{"formula": "Mg₂Ni", "sg": "I4/mcm", "xc": "revTPSS", "remark": "doubtful: it includes the strain energy of another functional's geometry", "energy relative to the P6222 structure [meV/atom]": 7.45}